DFT results

Al3Zn in P-6m2, hexagonal / r2SCAN meta-GGA / ρ0λ within the basal plane 6.093 10⁻¹⁶ Ω m² / bulk resistivity × MFP, c direction 6.305 10⁻¹⁶ Ω m²
LaLuS2 in P4/mmm / r2SCAN meta-GGA / ρ0λ within the basal plane 10.52 10⁻¹⁶ Ω m² / bulk resistivity × MFP, c direction 10.06 10⁻¹⁶ Ω m²
HfMgPt2Sr in I-4m2, tetragonal / DFT (PBEsol) / ρ0λ within the basal plane 15.74 10⁻¹⁶ Ω m² / bulk resistivity × MFP, c direction 21.36 10⁻¹⁶ Ω m² / VRH Poisson's ratio 0.363 / longitudinal wave velocity of the polycrystalline aggregate 3.568 km s⁻¹ / vt (polycrystal) 1.656 km s⁻¹ / Debye characteristic temperature from elastic data 198.1 K
AgCuPdZn in P4mm, tetragonal / r2SCAN meta-GGA / ρ0λ within the basal plane 8.849 10⁻¹⁶ Ω m² / bulk resistivity × MFP, c direction 10.05 10⁻¹⁶ Ω m²
AgInMgTi in P4mm, tetragonal / r2SCAN meta-GGA / ρ0λ within the basal plane 14.07 10⁻¹⁶ Ω m² / bulk resistivity × MFP, c direction 12.71 10⁻¹⁶ Ω m²
PdAuSn in I4mm / DFT (PBEsol) / ρ0λ within the basal plane 10.14 10⁻¹⁶ Ω m² / bulk resistivity × MFP, c direction 10.89 10⁻¹⁶ Ω m² / VRH Poisson's ratio 0.425
Mo2RuNi in P4/mmm / r2SCAN meta-GGA / ρ0λ within the basal plane 7.504 10⁻¹⁶ Ω m² / bulk resistivity × MFP, c direction 7.176 10⁻¹⁶ Ω m²
Ti2Cu in I4/mmm / r2SCAN meta-GGA / ρ0λ within the basal plane 15.26 10⁻¹⁶ Ω m² / bulk resistivity × MFP, c direction 21.38 10⁻¹⁶ Ω m²
CaGaN in P4/mmm, tetragonal / r2SCAN meta-GGA / ρ0λ within the basal plane 17.35 10⁻¹⁶ Ω m² / bulk resistivity × MFP, c direction 12.67 10⁻¹⁶ Ω m²
LaSSeY in R3m, rhombohedral / r2SCAN meta-GGA / ρ0λ within the basal plane 18.73 10⁻¹⁶ Ω m² / bulk resistivity × MFP, c direction 44.58 10⁻¹⁶ Ω m²
Ti2AlN in R-3m / DFT (PBEsol) / ρ0λ within the basal plane 16.37 10⁻¹⁶ Ω m² / bulk resistivity × MFP, c direction 14.29 10⁻¹⁶ Ω m²
Ga2PtRhTi2 in P-6m2, hexagonal / DFT (PBEsol) / ρ0λ within the basal plane 16.68 10⁻¹⁶ Ω m² / bulk resistivity × MFP, c direction 6.010 10⁻¹⁶ Ω m² / VRH Poisson's ratio 0.371 / longitudinal wave velocity of the polycrystalline aggregate 4.934 km s⁻¹ / vt (polycrystal) 2.236 km s⁻¹ / Debye characteristic temperature from elastic data 307.4 K